Nb$_4$CoSi (space group P4/mcc), DFT-r2SCAN optimised crystal structure / LAK + Boltzmann transport with a constant relaxation time (remark: the same calculation in r2SCAN missed its lab check on Hall coefficients for a constant mean free path; a component's sign depends on the scattering that is assumed) / ordinary Hall coefficient R$_0$ at 295 K in a weak field parallel to a (negative for electron-like carriers): 1.92 ×10⁻¹⁰ m³/C / ordinary weak-field Hall coefficient at 295 K with the field along the c axis (negative for electron-like carriers): 2.27 ×10⁻¹⁰ m³/C / ordinary R$_H$ at 295 K (low-field limit, directional average, negative if electron-like): 2.04 ×10⁻¹⁰ m³/C
BaGe3 (space group P63/mmc), r2SCAN structure / HSE06 + Boltzmann transport with a constant mean free path (remark: the same calculation in r2SCAN missed its lab check; so anisotropic that a polycrystal's value can lie far from the mean) / ordinary Hall coefficient R$_0$ at 295 K in a weak field parallel to a (negative for electron-like carriers): -2.09 ×10⁻¹⁰ m³/C / ordinary weak-field Hall coefficient at 295 K with the field along the c axis (negative for electron-like carriers): -26.7 ×10⁻¹⁰ m³/C / ordinary R$_H$ at 295 K (low-field limit, directional average, negative if electron-like): -10.3 ×10⁻¹⁰ m³/C